## the reaction Ru(acac)3* → Ru(CH3C(O)CHC(CH2)O)(acac)2* + H* on Ru(0001) precovered with 0.6 acac per nm², 1.59 nm² cell, acac: acetylacetonate
optB88-vdW//rev-vdW-DF2 results
remark: the same calculation in rev-vdW-DF2 missed its lab check on clean surfaces' barriers; any barrier to entering the layer is left out
energy of the activated complex relative to the reactant in the gas phase: -2.97 eV

## reaction Mo((CH3)3CN)2(N(CH3)2)2* → Mo(CH3C(CH2)(CH3)N)((CH3)3CN)(N(CH3)2)2* + H* on Mo(110) precovered with 3.4 N(CH3)2 per nm², periodic surface cell of 1.75 square nanometres
RPBE//rev-vdW-DF2 results
remark: the layer rearranges into a higher form than its reference, and a lower one may exist
energy of the activated complex relative to the reactant in the gas phase: 6.67 eV

## reaction Ir(EtCp)(cod)* → Ir(cyclo[C(CHCH3)CHCHCHCH])(cod)* + H* on Ir(111) precovered with 7.4 O per nm², 1.61 nm² cell, cod: 1,5-cyclooctadiene
RPBE//rev-vdW-DF2 results
energy of the activated complex relative to the reactant in the gas phase: 1.67 eV

## the reaction SiCl4* → SiCl3* + Cl* on Si-terminated tetragonal MoSi2(112) precovered with 7.3 N per nm², 1.24 nm² cell
r²SCAN+rVV10//rev-vdW-DF2 results
remark: the same calculation in rev-vdW-DF2 missed its lab check on clean surfaces' barriers; the layer has a lower arrangement that the search missed; the surface itself rearranges; may include a further rebuilding of the surface
energy of the activated complex relative to the reactant in the gas phase: 0.38 eV
ΔE_a,app (covered − clean), with gas-phase reference states: -0.15 eV

## reaction Rh(acac)(cod)* → Rh(CH3C(O)CHC(CH2)O)(cod)* + H* on Rh(111) precovered with 1.3 acac per nm², 1.57 nm² cell, acac: acetylacetonate, cod: 1,5-cyclooctadiene
RPBE//rev-vdW-DF2 results
remark: any barrier to entering the layer is left out
energy of the activated complex relative to the reactant in the gas phase: 2.03 eV